* rhombohedral CoRhF6 in R-3: DFT-PBEsol N(E) within ~0.2 eV of EF 0.658 states/eV per atom, electron spin polarization in an energy window around EF -95.63 %, maximum local spin moment 2.781 μB
* monoclinic GaSbO4 in P2/c: LDA (VWN) calculated min. direct gap 1.440 eV
* tetragonal InAlSe2 in I-42d: evGW0@r2SCAN calculated min. direct gap 2.734 eV
* Pt2Si3 in P63/mmc, +2% biaxial strain in the (10-10) plane: MS1 N(E) within ~0.2 eV of EF 0.283 states/eV per atom, E_strain 10.39 meV/atom, mean biaxial stress (tension positive) 5.258 GPa